Crystal  Space group  Case  Theory  Result
monoclinic TeSO4  Cc  -  r²SCAN  maximum phonon wavenumber 1086 1/cm; maximum ω_LO(Γ) 1085 1/cm; average phonon frequency 389 1/cm; T_D derived from the average phonon frequency 747 K; width of the largest phonon bandgap 129 1/cm; zero-point energy correction 72.4 meV per atom
α-BiNbO4  -  -  r²SCAN  Bi-projected ⟨ω_ph⟩ 106 1/cm; Nb-projected ⟨ω_ph⟩ 252 1/cm; O-projected ⟨ω_ph⟩ 407 1/cm
orthorhombic Sr2SnS4  Ama2  evaluated at temperature T = 300 K  r2SCAN+rVV10  percentage ratio of third-order to harmonic forces under classical thermal sampling 20; percentage share of four-phonon interactions in the scattering of heat-conducting phonons 18; coherences' conductivity κ_C as a percentage of total lattice thermal conductivity 23
tetragonal Ag2ZnSnTe4  I-4  -  r²SCAN  mean optical dielectric constant 11.20; orientationally averaged static dielectric constant ε(0) 13.3; average polar optical phonon energy ħω_po 20 meV; ⟨ħω_ph⟩ 13 meV